Calculated properties

Formula, Case, Theory, Remark, Distance from Y to its nearest atom [Å]
an extra Y atom in amorphous SiBCN with 8% H, "charge +1, mean over cells' lowest sites", r2SCAN, this method missed its lab check; the glass is a bond-switching model; the guest binds to a flaw of the glass in some cells, 2.26